According to r2SCAN+U+rVV10, O1-CoO2 (P-3m1) has a ΔEf of -0.8 eV/atom.